First-principles data

At the r2SCAN level, the Cu-vacancy pair (CuGa–VAs) in gallium arsenide (net charge +1 e) shows an average net Bader charge of 3 arsenic atoms at a distance of 2.9 Å from the defect centre of -0.60 e, an average net Bader charge of 3 gallium atoms at a distance of 3.7 Å from the defect centre of 0.61 e, an average net Bader charge of 6 gallium atoms at a distance of 4.1 Å from the defect centre of 0.67 e, an average net Bader charge of 2 arsenic atoms at a distance of 4.3 Å from the defect centre of -0.65 e, an average net Bader charge of 3 gallium atoms at a distance of 4.8 Å from the defect centre of 0.66 e and an average net Bader charge of 3 arsenic atoms at a distance of 5.3 Å from the defect centre of -0.66 e.
According to r2SCAN, a Pd-for-Ga substitution (PdGa) in CuAu-I ordered In₀.₅Ga₀.₅As (q = -1, mostly random alloy modeled by alternating In/Ga (001) layers) has an average net Bader charge of 3 arsenic atoms at a distance of 2.4 Å from the defect centre of -0.50 e, a Bader charge of one As atom 2.5 Å from the defect center of -0.52 e, an average net Bader charge of 4 indium atoms at a distance of 4.0 Å from the defect centre of 0.69 e, an average net Bader charge of 4 indium atoms at a distance of 4.1 Å from the defect centre of 0.69 e, an average net Bader charge of 4 gallium atoms at a distance of 4.3 Å from the defect centre of 0.66 e and a Bader charge of one As atom 4.9 Å from the defect center of -0.70 e.